We ran r2SCAN with the coupling to phonons on ZnGaAl [P3m1] and found that its r2SCAN Sommerfeld coefficient is 4.23 mJ/(mol K²).